[r2SCAN+rVV10] OH-terminated 4H-SiC(0001) (one OH per surface Si atom), band of the O-H stretch of weakly hydrogen-bonded OH bonded to Si (6 modes per cell) at the reacting site after the step O-H* + MoO2Cl2 → O-MoO2Cl* + HCl, 1.0 nm² supercell (remark: an idealized termination; the product may have lower forms): ⟨d⟩ of the stretching bonds = 0.968 Å, Cartesian interatomic force constant along the bond = 46.8 eV/Å², H-bond length d(H···O) = 2.30 Å
[r2SCAN with semicore states] amorphous In-Ga-Zn oxide (In:Ga:Zn = 1:4:1), O atom (bonded to 3 Ga at 1.86 to 1.99 Å), defect-free, quenched sample 7 (remark: such values missed their lab check; a learned potential made the glass): ¹⁷O QCC (C_Q) = 5.94 MHz
[PBEsol ΔSCF on r2SCAN+rVV10 geometries] α-cristobalite SiO2(101) with 4.9 single silanols per nm², N atom (in C6H20N4Ta; bonded to 2 H and Ta; accepting an H bond from O) of the adsorbed product of the step O-Ta(NMe2)4* + NH3 → O-Ta(NH2)(NMe2)3* + HNMe2 (earlier: Ta(NMe2)5 binds at O-H and loses NMe2 as HNMe2), coverage 0.61 per nm² (remark: not checked against measurements; the product may have lower forms): N 1s binding energy shift relative to N bonded to 3 H in gas-phase NH₃ = -2.00 eV
[HSE06 ΔSCF] HfO₂-on-SiO₂ dielectric stack on the (001) surface of silicon, O atom (bonded to 1 B at 1.36 Å and 1 Si at 1.67 Å with an angle of 136°; bonded to the added B; 0.3 Å into the Si from the Si/SiO2 interface at the channel's upper face) at a Si dangling bond (backed by two Si and one O) with B in place of the Si (charge 0; 1.0 Å into the Si from the Si/SiO2 interface at the channel's upper face) in a stack (remark: atoms' shifts narrowly missed their lab check; one small model of the interface; includes this model's interface dipole): O 1s BE shift vs. the mean BE inside defect-free a-SiO₂ on the channel's top surface = -0.61 eV
[LAK ΔSCF on r2SCAN geometries] amorphous mixed oxide of indium, gallium and zinc in the atomic proportions 2:1:2, metal atom (of those within 4 Å) whose 1s level changes most at interstitial H (charge +1) (remark: not checked against measurements; a learned potential made the glass; without the cell's charged background, about 0.2 eV higher per unit of positive charge; some sites include a lasting rearrangement of the glass): mean shift in In 3d core-electron binding energy (ΔCEBE) across 12 sites where the atom is indium, measured from that element's average in the defect-free film = 0.31 eV, lowest shift in In 3d core-electron binding energy (ΔCEBE) among 12 indium sites, measured from the indium mean in the defect-free film = -0.10 eV, In 3d chemical shift with respect to the average In 3d binding energy in the defect-free film, highest of 12 sites where that atom is indium = 0.67 eV, site-averaged In 3d CLS in 5-fold oxygen coordination (6 sites, site BE minus mean In BE in the defect-free film) = 0.38 eV, site-averaged In 3d CLS in 6-fold oxygen coordination (5 sites, site BE minus mean In BE in the defect-free film) = 0.16 eV
[HSE] polar orthorhombic Hf₀.₂₅Zr₀.₇₅O₂ (space group 29) with cation-site La at 6.25% and compensating O vacancies on 1.56% of the O sublattice, zero stress, single Zr₂₃Hf₇La₂O₆₃ SQS, single domain, axis 1 ∥ long axis, axis 3 ∥ P (fluorite reference) (remark: not checked against measurements): elastic stiffness C11 = 321 GPa, elastic stiffness C22 = 369 GPa, elastic stiffness C33 = 373 GPa, elastic stiffness C23 = 123 GPa, elastic stiffness C13 = 97 GPa, elastic stiffness C12 = 124 GPa
[ωB97M-V/C-PCM//B3LYP-D4 with no outer waters] reaction [Cu(H₂O)₆]²⁺ + C₉H₆NO⁻ ⇌ [Cu(C₉H₆NO)(H₂O)₄]⁺ + 2 H₂O in aqueous solution, ligand, in any protonation state: 8-hydroxyquinolinate (remark: the same calculation in ωB97M-V/SMD missed its lab check): log10 of the stability constant at 25 °C = 28.2
[HSE] rutile MgF₂ (#136), gold interstitial (remark: the guest may have taken a host atom's site): dNN(Au–F) at q = +3 = 1.89 Å, dNN(Au–F) at q = +2 = 2.00 Å
[r²SCAN] WC (P-6m2), WC-type structure, under a constant hydrostatic tension of 2 GPa, in tension along [2-1-10], other stresses relaxed, stress and strain counted from the hydrostatic state: shortest interatomic distance d(W–C) at the highest stress for pairs that were neighbours before straining = 2.13 Å, longest W-C distance at maximum stress among pairs that are neighbours in the undeformed lattice = 2.39 Å
[GGA-PBEsol] bare Rh(111), band of the umbrella of CH3 bonded to three Rh (one mode per cell) at the reacting site after the step InMe3 → InMe2* + Me*, 1.0 nm² cell (remark: not checked against measurements; the product may have lower forms): infrared band strength per cell for out-of-plane polarisation = 9.2 km/mol
[PBEsol on HSE06 geometries] wurtzite AlN (#186), iridium replacing aluminum, charge +1, spin 1/2, about C1 symmetry, nucleus: Al with 4 N at 1.88 to 1.92 Å, 3.23 Å from the atom with the most spin: ²⁷Al CQ = -2.18 MHz, integrated spin magnetization in the atom's Voronoi volume = 0.005 electrons
[r2SCAN+rVV10] a 4-atom Ni cluster on bare TiC(100), unreacted with the surface (remark: this method missed its lab check): energy of the heaped or upright form relative to the flat-lying form = 1.17 eV
[rev-vdW-DF2] additional O atom adsorbed on the Si-terminated (110) surface of Mo₃Si carrying 17.7 preadsorbed O per nm², 1.35 nm² surface supercell (remark: the surface itself rearranges; the layer rearranges into a lower form than its reference; the layer has a lower arrangement that the search missed; may include a further rebuilding of the surface): shortest O–Si bond length between adsorbate and surface = 1.76 Å, shortest O–Mo bond length between adsorbate and surface = 2.12 Å
[HSE06 ΔSCF on r2SCAN+rVV10 geometries] hydroxylated (11̄02) surface of α-Al₂O₃ with OH coverages of 4.1 nm⁻² (terminal) and 4.1 nm⁻² (bridging), C atom (bonded to 2 H, C and S) of intact adsorbed EtSH, θ = 0.82 nm⁻² (remark: not checked against measurements; at best metastable, as a reacted form is lower): core-level C 1s binding-energy shift relative to C bonded to 2 H, C and S in gaseous EtSH = -1.09 eV
[r2SCAN+rVV10 on rescaled rev-vdW-DF2 geometries] Ru in place of one Si atom in the top plane of the Si-terminated C49-TiSi2(021) surface, axes a < c < b, Ru relaxes off the site (remark: the same calculation in rev-vdW-DF2 missed its lab check on pure metals; the real surface would probably be partly covered by its own adatoms): E_sub (Ru replacing Si, solid Ru and Si as references) = 1.22 eV, ΔE_seg (this site minus the equivalent site at 5.4 Å depth) = 0.04 eV
[PW6B95-D3(BJ)//ωB97X-D3(BJ) (ωB97X-V for some structures)] entrance-channel complex of the gas-phase ReCl₅ + SiH₄ → Re(SiH₃)Cl₄ + HCl silylation, spin triplet (remark: not checked against measurements; strong spin-orbit coupling is left out): ΔH(298 K) relative to separated reactants = -4.1 kJ/mol
[r2SCAN+rVV10] Si(100)-(2×1), with one F on each dimer atom, etch step (*Si)2(*SiF)SiF → the surface without it + SiF2(g) (SiF2 leaving, with its neighbour's F; biaxially strained by -2%), 1.14 nm² cell (remark: its k-points omit Γ, so the gap may be too wide): E_HOMO − E_vac of the slab before reaction = -6.60 eV, vacuum-aligned LUMO level of the starting slab = -5.20 eV
[r2SCAN+rVV10 + harmonic transition-state theory on rescaled r2SCAN geometries and vibrations] RuSi (#221), interstitial iodine diffusion, ground state I on a Si site with the Si atom pushed out, 1 bar I2, dilute limit, no compound formation (remark: not checked against measurements; the small cell strains the interstitial, raising its energy; the small cell strains the saddle, raising its energy; one saddle of the network is mostly a move of host atoms, with an assumed prefactor): log10 permeability in atoms/(m·s) at 100 °C = -175.2, log10 permeability in atoms/(m·s) at 400 °C = -89.4, log10 permeability in atoms/(m·s) at 800 °C = -49.6
[r²SCAN] Bi₂O₂Se (001) surface (#139), anti-ThCr2Si2-type structure, 18.4 Å slab, with a stepped cut in a cell of 3.89 × 7.79 Å (remark: the clean faces are a reconstruction, which may need heat to form; may depend on the slab's thickness; may be a surface state): E_vac − E_HOMO = 5.41 eV
[harmonic transition-state theory on r2SCAN+rVV10//rev-vdW-DF2] the reaction Al(CH3CH(CH2)CH3)3* → Al(CH3CH(CH2)CH3)2* + CH3CH(CH2)CH3* on Al-terminated RuAl(100) precovered with 1.2 chd per nm², 1.61 nm² cell, chd: 1,3-cyclohexadiene (remark: the same calculation in rev-vdW-DF2 missed its lab check on clean surfaces' barriers; the path may rise further; any barrier to entering the layer is left out; only an estimate, as no saddle converged; may be too fast, as any rise to the separated fragments isn't counted): decadic logarithm of the reactive sticking coefficient at 300 °C in the absence of blocking by the layer = 0.0
[RPBE + harmonic transition-state theory on rescaled rev-vdW-DF2 geometries and vibrations] out-diffusion of H at the ferromagnetically ordered Co(0001) surface, re-emergence of the weakest-bound H (14.7 nm⁻², 7/cell) from the most stable site up to 2.15 Å under the surface to the most stable surface site, other adatoms remaining on top, no tunneling (remark: not checked against measurements; the saddle leads to a state with another adatom moved): decadic logarithm of the 200 °C rate coefficient in s⁻¹ = 10.7, decadic logarithm of the 300 °C rate coefficient in s⁻¹ = 11.1, decadic logarithm of the 400 °C rate coefficient in s⁻¹ = 11.4
[PBEsol ΔSCF on r2SCAN geometries] amorphous Al₂O₃ MIM capacitor with Mo(110) electrodes, Al atom (bonded to 3 O at 1.81 to 1.83 Å and 1 Mo at 2.70 Å; 2.3 Å into the amorphous Al2O3 from the electrode's outer plane) in a stack (remark: atoms' shifts narrowly missed their lab check; one small model of the interface; the stack has a lower, rebuilt form; the shift's zero is unsure by a few tenths of an eV; the frozen core made Al's shifts 12% off in test molecules): core-level shift (CLS) of Al 2p from its mean binding energy in amorphous Al₂O₃ between 3 and 5.5 Å from the metal = -1.18 eV, initial-state Al 2p binding-energy shift, referenced to the average in the a-Al₂O₃ at 3–5.5 Å from the metal = -0.09 eV, final-state (relaxation) component of the Al 2p chemical shift referenced to the mean peak position in amorphous Al₂O₃ at 3 to 5.5 Å from the metal = -1.09 eV
[LAK on r2SCAN geometries] a-In-Ga-O (cation ratio In:Ga = 3:1), O atom (bonded to 2 In and 1 Ga; to 4 In without the defect; 2.30 Å from the defect) at an O vacancy with one H 2.3 Å away (charge -1; as H on metal; the missing O was bonded to 4 In; the metals nearest to the vacant site are Ga at 1.6 Å, In at 2.2 Å, In at 2.3 Å, In at 2.6 Å and In at 3.7 Å) (remark: such values missed their lab check; a learned potential made the glass; it may ionize in a larger cell; metals trap two of the electrons, and in HSE06 such forms are almost never as stable as charge +1): ¹⁷O QCC (C_Q) = 2.87 MHz
[r²SCAN] CdSe (#216), stretched along [111], otherwise unconstrained: Cauchy stress at 15% tensile strain = 8.48 GPa, Cauchy stress at 16.4% tensile strain = 8.64 GPa, Cauchy stress at 17.5% tensile strain = 8.64 GPa, Cauchy stress at 18.1% tensile strain = 8.37 GPa, Cauchy stress at 18.8% tensile strain = 8.10 GPa, Cauchy stress at 20% tensile strain = 7.28 GPa
[optB88-vdW on rev-vdW-DF2 geometries] uncovered (101̄0) surface of hexagonal wurtzite-type ZnO, ordered monolayer of the amine C6H7N (R-NH2 → RNH2*, R = phenyl), molecular coverage 2.98 nm⁻², 1 per periodic cell (remark: this kind of calculation missed its lab check; such changes were mostly too negative): change in work function after coating, taken as the vacuum-level step with band bending neglected = -1.52 eV
[optB88-vdW//rev-vdW-DF2] HCHO adsorbed on the Mo(110) surface precovered with 1.7 × 10^14 C₆H₆/cm², 1.75 nm² surface supercell (remark: the same calculation in rev-vdW-DF2 missed its lab check on clean surfaces): E_ads (negative if bound) = -2.35 eV
[LAK on r2SCAN geometries] a-In-Zn-O (cation ratio In:Zn = 1:5), O atom (bonded to 1 In and 2 Zn; 3.22 Å from the defect) at an O vacancy (charge 0; the missing O was bonded to 1 In and 3 Zn; nearest metals Zn at 1.3 Å, Zn at 1.5 Å, Zn at 2.1 Å, In at 2.6 Å and In at 3.4 Å) (remark: such values missed their lab check; a learned potential made the glass; includes a lasting rearrangement of the glass; the sign means little, as η is near 1): ¹⁷O QCC (C_Q) = -2.82 MHz
[one-shot HSE06 on r2SCAN+rVV10 orbitals and geometries] unsupported 6-cation-layer Hf₀.₅Zr₀.₅O₂ (001) slab cleaved from the antipolar Pbca phase, 10.0 x 5.2 x 5.1 Å reference cell for hkl, interleaved Hf and Zr planes, top and bottom surfaces each with 2 HF adsorbed per 53 Å² cell (remark: not checked against measurements; the bare film is only metastable; sensitive to the arrangement of H): shift in bulk-based ionization potential from the bare-slab value (averaged over both surfaces) = -0.02 eV
[optB88-vdW on rev-vdW-DF2 geometries] clean rutile SnO₂ (110) surface, ordered monolayer of the sulfonic acid C6H6O3S (R-SO3H → RSO3* + H*, R = phenyl, H* on a surface anion), molecular coverage 3.11 nm⁻², 2 per periodic cell (remark: not checked against measurements; sensitive to the slab's thickness): reaction energy per molecule relative to the uncoated surface and gas-phase molecules (negative = favorable) = -3.15 eV
[HSE06 on r2SCAN geometries] InGaZnO4 (R3m) with Br on 2.78% of the O sites (1.4×10²¹ cm⁻³), crystal with Ga and Zn in separate layers, periodic array of neutral dopants, site beside 1 Ga and 3 Zn, at the undoped r2SCAN lattice, site symmetry m, no spin-orbit coupling (remark: not checked against measurements): folding-corrected band slope dE/dk at the Fermi surface relative to the undoped band's = 1.03, retained spectral weight (unfolded band, Fermi surface) = 96 %, Br character of the band at the Fermi surface = 1.2 %, pre-doping band weight on the replaced atom at EF = 1.2 %
[RPBE on rescaled r2SCAN geometries] MoP (P-6m2), free-standing 1.13 nm thick (11-20) film, 7 atomic layers, with 5.6 N atoms/nm² adsorbed in an ordered layer on the top face (remark: functionals differ widely on its moments): density of states at the Fermi energy per conductor atom = 0.690 states/(eV atom)
[r2SCAN-D4//ωB97X-D3(BJ)] gas-phase protolysis Rh(hfac)(CO)2 + CH3CH(CH3)OH → Rh(CH3CH(CH3)O)(CO)2 + Hhfac, Hhfac: hexafluoroacetylacetone (enol), hfac: hexafluoroacetylacetonate (remark: the same calculation in ωB97M-V missed its lab check on activation energies; a lower saddle may exist): Δ‡H at 298 K (singlet PES, referenced to separated reactants) = 132.7 kJ/mol